Calculated properties

1. C on Si's site near the interface of nitrided SiO2 on the polar faces of 4H-SiC, 5.8 Å into the 4H-SiC from interface 1, the Si face, (0001), of 4H-SiC against nitrided SiO2: HISS (remark: one site in one model; the same calculation in HSE06 missed its lab check) transition level above valence band of 4H-SiC (+1/0) 0.23 eV